DD-PBE0 run on interstitial O in amorphous InGaZnO4, at a site where it rests at charge 0 as a peroxide ion, with O bonded to Ga at 1.99 Å, Zn at 2.06 Å, In at 2.30 Å, and O bonded to Zn at 1.99 Å, Zn at 2.20 Å, Fermi level at the conduction band minimum, against ½O2 (remark: a learned potential made the glass; not checked against measurements, and a related check on crystals missed; one site in one model) finished: defect formation energy, q = 0 = 1.09 eV, defect formation energy, q = -2 = -2.36 eV
r2SCAN+rVV10 run on TiCl4 on hydroxylated wurtzite ZnO (10-10) with 3.0 on-top OH, 3.0 bridging OH and 3.0 co-adsorbed H2O molecules per nm², coverage 0.75 per nm², intact (remark: not checked against measurements; partly dissociated, with a bond stretched by over 18%; a bond of the surface opens) finished: adsorption energy E_ads (negative = exothermic) = -2.02 eV
ωB97M-V/C-PCM//B3LYP-D4 run on aqueous cleavage of the Al-O bond of Al(OH)2(H2O)-OSi(OH)3 (a cluster model of a silicate of Al) by water (helped by NH3), 3 further explicit waters, etchant at 1 mol/L, hydrolysis (remark: this method missed its lab check; the change with temperature is unreliable; the metal has fewer neighbors than in many solids, so may react far more easily than its film; the metal may hold too few waters; ωB97M-V's barriers on metals are below measured ones; forms with a further bridge, which can be much lower, were left out) finished: log10 of the reaction rate per bond in 1/s from the Eyring equation at 80 °C with 1 M etchant = 0.0
r2SCAN+rVV10//rev-vdW-DF2 run on O abstraction from HCOOH* to give CHOH* and O* on Mo(110) bearing 1.7 PhEt per nm², 1.75 nm² cell, PhEt: ethylbenzene (remark: the same calculation in rev-vdW-DF2 missed its lab check on clean surfaces' barriers; the search may have missed a lower arrangement of the layer) finished: activation energy from the adsorbed reactant = 0.56 eV, activation energy of the reverse reaction from the separately adsorbed products = 1.70 eV
ωB97M-V//ωB97X-D3(BJ) run on gas-phase dissociative ionization e⁻ + Ru(allyl)I → Ru(allyl) + I⁺ + 2 e⁻ (remark: not checked against measurements; includes a large, rough spin-orbit shift) finished: thermochemical threshold at 0 K = 13.20 eV
ωB97X-D3(BJ) run on gaseous In(Me-amd), name: (N,N'-dimethylacetamidinato)indium finished: smallest indium–nitrogen internuclear separation (central atom to ligand) = 2.312 Å, maximum centre-to-ligand In–N distance = 2.319 Å, ∠N–In–N = 58 deg
rev-vdW-DF2//r2SCAN+rVV10 run on clean W(110) surface, reaction HfCp2Cl2 → C10H9Cl2Hf* + H* (by C-H scission; HfCp2Cl2 = dichlorobis(cyclopentadienyl)hafnium) at a full inhibitor layer of (dimethylamino)trimethylsilane (bound by SiMe3(NMe2) → SiC5H14N* + ½ H2; 2.0 per nm²), 1.48 nm² cell (remark: not checked against measurements; the inhibitors move aside, over an unknown barrier) finished: E(adsorbed products) − E(separated reactants) = -0.91 eV
HSE06 on r2SCAN geometries run on amorphous In-Ga-Zn-O (In:Ga:Zn = 3:1:2), Zn atom (bonded to 4 O; 3.63 Å from the defect) at an O vacancy (charge 0; the missing O was bonded to 1 In, 1 Ga and 2 Zn; nearest metals Ga at 1.8 Å, Zn at 1.9 Å, Zn at 2.4 Å, In at 2.5 Å and In at 3.4 Å) (remark: such values missed their lab check; a learned potential made the glass) finished: ⁶⁷Zn NQCC (C_Q) = -4.9 MHz
LC-ωPBE-D3(BJ)/SMD//B3LYP-D4 with no outer waters and a literature proton hydration energy run on aqueous equilibrium [BaCl(H2O)7]⁺ + H2O ⇌ [BaCl(OH)(H2O)7] + H⁺ (remark: the same calculation in ωB97M-V/SMD missed its lab check; the method's mean absolute error on like measurements is 4.1 log units) finished: acid ionization constant (pK_a) at 25 °C = 19.3
ωB97M-V//r2SCAN+rVV10 run on amorphous Al2O3 with 7.2×10¹⁴ OH/cm², inhibitor layer of iodoethane (bound by EtI + H* → C2H5* + HI), 1.11 nm² cell (remark: r2SCAN+rVV10 missed its lab check on layers' densities and losses; one patch of a glass that a learned potential made; the slab has a lower form) finished: stepwise reaction energy per added molecule for a coverage increase from 0 to 0.9 molecules/nm² = 0.18 eV, stepwise reaction energy per added molecule for a coverage increase from 0.9 to 1.8 molecules/nm² = 0.30 eV, stepwise reaction energy per added molecule for a coverage increase from 1.8 to 2.7 molecules/nm² = 0.21 eV, stepwise reaction energy per added molecule for a coverage increase from 2.7 to 3.6 molecules/nm² = 0.27 eV
PBE0-D3(BJ)//ωB97X-D3(BJ) run on cleavage of the MoOBr–O bond in gas-phase MoO2Br (remark: not checked against measurements) finished: 0 K bond dissociation energy = 6.02 eV
r2SCAN-D4//ωB97X-D3(BJ) run on dissociative electron ionisation of an isolated SiFCl2Br molecule into SiFClBr⁺, atomic chlorine and 2 outgoing electrons (remark: not checked against measurements) finished: thermochemical threshold at 0 K = 12.77 eV
r2SCAN+rVV10 run on clean Ru(0001) surface, reaction HfCl4 → HfCl3* + Cl* at a full inhibitor layer of methanethiol (bound by MeSH → CH3S* + ½ H2; 6.3 per nm²), less one molecule per cell,, 1.57 nm² cell (remark: not checked against measurements; an unconfirmed saddle; the inhibitors move aside, over an unknown barrier) finished: E_TS relative to the separated reactants = -1.62 eV, E_a from the adsorbed state = 0.28 eV, ΔE_TS, inhibited minus uninhibited surface, each at its best site = 1.20 eV
r2SCAN meta-GGA run on Ge-I, lattice vacancy (V_Ge), net spin 2 μB at charge -2 and 1 μB at charge -3 (remark: the spin is unsure; one charge would lose its carrier to a band; depends on the cell's size; such values missed their lab check) finished: lattice relaxation energy in charge state -2, starting from the relaxed structure of charge state -3 = 0.03 eV, Huang–Rhys factor S for relaxation in charge state -2 from the geometry of charge state -3 = 3.4, ħω_eff, charge state q = -2, along the -2/-3 configuration coordinate = 9 meV, lattice relaxation energy in charge state -3, starting from the relaxed structure of charge state -2 = 0.04 eV, Huang–Rhys factor S for relaxation in charge state -3 from the geometry of charge state -2 = 3.5, ħω_eff, charge state q = -3, along the -2/-3 configuration coordinate = 11 meV
PBEsol (partly with r2SCAN force constants) + T-matrix and Boltzmann transport run on 4H-SiC (P63mc), Na on C's site, 4H polytype, hexagonal (h) C site, charge +3, Na relaxed off the site, like an interstitial beside a vacancy, no free-carrier scattering, averaged over directions (remark: the same calculation in r2SCAN missed its lab check on dopants that give free carriers; the defect's scattering is probably a little low; rough, as it's largely extrapolated to long waves; from a small supercell, whose images affect the defect strongly; rough, as a distortion around the defect is nearly unstable) finished: lattice thermal conductivity (LTC) with 1 × 10^21 defects/cm^3 at T = 300 K = 42.4 W/(m·K)
transition-state theory on ωB97M(2)//PBE0-D3(BJ) run on gas-phase reaction SiMe(NMe2)3 → SiHMe(NMe2)2 + MeN=CH2 (remark: not checked against measurements) finished: log10 of the high-pressure-limit unimolecular rate constant k∞ in s⁻¹ at 200 °C = -24.5, log10 of the high-pressure-limit unimolecular rate constant k∞ in s⁻¹ at 300 °C = -17.9, log10 of the high-pressure-limit unimolecular rate constant k∞ in s⁻¹ at 400 °C = -13.3
B2GP-PLYP-D3(BJ)//ωB97X-D3(BJ) run on gas-phase dissociative electron attachment e⁻ + Ta(NtBu)(NMe2) → Ta(NtBu)⁻ + NMe2 (remark: not checked against measurements; spin-contaminated) finished: thermochemical threshold at 0 K = 3.63 eV
r2SCAN on r2SCAN+rVV10 geometries run on a free-standing (211) film of 2 cation layers cut from antipolar orthorhombic (Pbca) ZrO2, indexed on a 10.1 × 5.3 × 5.1 Å cell, bare (remark: not checked against measurements; it may have no barrier to the lower form; only metastable) finished: specific surface energy (mean of both faces) = 1.24 J m⁻², energy measured from that of the bulk P21/c monoclinic structure = 920.1 meV per cation, magnitude of the vacuum-level offset between the two faces = 0.00 eV
LAK on r2SCAN geometries run on amorphous gallium zinc oxide with an atomic Ga:Zn ratio of 1:2, O atom (neighbours Ga at 1.82 Å (which has 4 O), Ga at 1.89 Å (4 O), Zn at 1.93 Å (4 O); 3.48 Å from the defect) at interstitial H (charge -1; as H on metal; nearest metals Zn at 1.7 Å, Zn at 1.7 Å, Zn at 2.8 Å, Ga at 2.8 Å and Zn at 3.1 Å) (remark: such values missed their lab check; a learned potential made the glass; usually not the lowest form at this charge) finished: C_Q (e²qQ/h) of ¹⁷O = 5.73 MHz, η_Q = 0.28
r2SCAN meta-GGA run on 180° domain wall on the (100) plane of Pca2_1 HfO2, with the tetragonal pattern reversed and the polar layers in register, at -3% biaxial strain across the polar axis (remark: not checked against measurements) finished: DW energy = 140.8 mJ/m², wall-migration energy barrier for a single step of the entire wall, with O moving across the cation plane = 51.9 mJ/m², change in polarisation across the wall, with O crossing the cation plane = 133.9 μC cm⁻²
rev-vdW-DF2 run on reaction cod* → cyclo[CCH2CH2CHCHCH2CH2CH]* + H* on Ir(211), cod: 1,5-cyclooctadiene (remark: not checked against measurements) finished: reaction energy relative to isolated adsorbed species, without coadsorbate interactions = -0.42 eV
RPBE//rev-vdW-DF2 run on Si2H6/TiSi(210) (Si termination, lattice parameters b < c < a) (remark: the same calculation in rev-vdW-DF2 missed its lab check on binding energies; an adsorbate has partly split) finished: harmonic free energy of adsorption at 10 Pa and 200 °C = 0.51 eV, harmonic free energy of adsorption at 10 Pa and 300 °C = 0.79 eV, harmonic free energy of adsorption at 10 Pa and 400 °C = 1.06 eV
r2SCAN on r2SCAN+rVV10 geometries run on phosphosilicate glass (PSG) with P:Si = 1:8 (Si32P4O74 model), reaction P-O + NH3 → P-NH2 + H-O of one molecule with one P-O bond, at one 1.58 Å bond picked for a low product, with the attacked P bonded to 4 O, and the leaving O to 1 P and 1 Si at an angle of 147° to the bond (remark: the same calculation in r2SCAN+rVV10 missed its lab check on reaction energies; the glass is a bond-switching model) finished: net reaction energy E_rxn (reference: molecule in vacuum and empty glass matrix, negative values favorable) = -0.31 eV
r2SCAN with HSE06 band edges run on wurtzite AlN (P63mc), interstitial H, with the pure elements as reservoirs (remark: not checked against measurements) finished: midgap formation energy = 1.78 eV, energetically most favorable charge state, Fermi level halfway between VBM and CBM = 1 e
B2GP-PLYP-D3(BJ)//ωB97X-D3(BJ) run on gaseous C6H5Cl, name: chlorobenzene (remark: not checked against measurements; the ion is at best metastable) finished: adiabatic EA (large bond elongation in the anion) = -0.35 eV, anion VDE (highly stretched anion) = 2.35 eV
PBEsol ΔSCF on r2SCAN geometries run on alpha-quartz SiO2, P–Ga complex (P_Si–Ga_Si), charge 0, atom: P with 4 O at 1.49 to 1.55 Å, part of the defect (remark: such values missed their lab check, which had only other elements) finished: P 2p BE shift referenced to the phosphorus-on-silicon defect with charge +1 = -1.39 eV
HISS run on beta-Ga2O3 (C2/m), Cu incorporated on the Ga sublattice (Cu_Ga), on the Ga site with 6 O neighbours at a mean 2.00 Å, net spin 3 μB at charge +1 and 2 μB at charge 0 (remark: such values missed their lab check) finished: emission FWHM at 0 K for electron capture in charge state +1 = 0.58 eV
ωB97M-V//r2SCAN+rVV10 run on alpha-AlF3(11-20), ligand transfer F* + Sn(acac)2 → acac* + SnF(acac), which hands acac to a top Al atom (originally bonded to 5 F), 1.39 nm² cell (remark: r2SCAN+rVV10 missed its lab check on barriers; a higher saddle may lie on the way; a lower path may exist; the saddle may be that of another motion) finished: intrinsic activation energy (relative to the adsorbed reactant) = 1.15 eV, transition state energy with respect to the separated reactants = -1.37 eV, reverse barrier height referenced to an intermediate = 1.19 eV
harmonic transition-state theory on r2SCAN+rVV10//rev-vdW-DF2 run on CH3C* + O* → CH2C* + OH* step on the (111) surface of Pt (remark: the same calculation in rev-vdW-DF2 missed its lab check on barriers) finished: log10 of the forward rate constant in s⁻¹ at 200 °C, per site at unit coverages = -2.6, log10 of the forward rate constant in s⁻¹ at 300 °C, per site at unit coverages = 0.1, log10 of the forward rate constant in s⁻¹ at 400 °C, per site at unit coverages = 2.1, log10 of the reverse reaction rate per site in s⁻¹ at unit coverages and 300 °C = 3.2
CCSD(T)//ωB97X-D3(BJ) run on gas-phase dissociative ionization e⁻ + AlMe2(NHMe) → AlMe(NHMe) + CH3⁺ + 2 e⁻ (remark: not checked against measurements) finished: thermochemical threshold at 0 K = 13.38 eV
transition-state theory on optB88-vdW//r2SCAN+rVV10 run on bare C54 TiSi2(001) surface, reaction HfCp2Cl2 → Hf(C5H5)Cl2* + C5H5* (with further changes of bonds; HfCp2Cl2 = dichlorobis(cyclopentadienyl)hafnium), 1.57 nm² cell, gas at 10 Pa (remark: r2SCAN+rVV10 missed its lab check on sticking probabilities; a higher saddle may lie on the way; other bonds change too; the saddle may be that of another motion; the slab has a lower form) finished: log k_b (base 10, backward reaction, s⁻¹) at 250 °C = 7.1, base-10 logarithm of the reactive sticking coefficient, 250 °C = 0.0
RPBE//rev-vdW-DF2 run on the reaction Al(N(CH3)2)3F* → Al(N(CH3)2)3* + F* on Al-terminated γ-TiAl(110) (remark: this method puts whole depositions too far uphill) finished: reaction energy relative to isolated adsorbed species, without coadsorbate interactions = 0.13 eV